Simulation summary

Task: estimate the HSE06 result for trigonal C2Nb2TaW [P3m1].
Answer: density of electronic states g(E) within roughly 0.2 eV on either side of the Fermi level 0.273 states/eV per atom